Simulation summary

r2SCAN gives a Zn atom (bonded to 4 O; to 5 O without the defect; 3.37 Å from the defect) at an O vacancy (charge +2; the missing O was bonded to 2 In, 1 Ga and 1 Zn; nearest metals Ga at 1.6 Å, Zn at 2.1 Å, In at 2.6 Å, In at 2.8 Å and Zn at 3.4 Å) in amorphous In-Ga-Zn-O (In:Ga:Zn = 2:1:2) (remark: such values missed their lab check; a learned potential made the glass) a ⁶⁷Zn C_Q of 29.0 MHz and a η (EFG) of 0.15.